First-principles data

1. AlN₆Sc₃Y₂ (space group C2), Ga_Sc (site 2 of 3), 1 in 9: r²SCAN0 computed largest energy gap near the Fermi level 2.576 eV, computed energy separation between the highest filled and lowest empty states 2.576 eV
2. GeHgSb₂(110) surface (space group I4̄2d), 4.5 Å film: DFT-HSE06 computed direct gap Eg,dir 0.866 eV
3. α-ThSi2-type Ge₂La (space group I4₁/amd), As_Ge, 1 in 20: GAM (remark: doubtful: it includes the strain energy of another functional's geometry) substitutional energy -0.08 eV
4. AlPt₂SiZn₄ (space group P6̄m2): PET-OMAD-S (machine-learned potential) (remark: without LO-TO splitting) highest optical phonon frequency at Γ 382 cm-1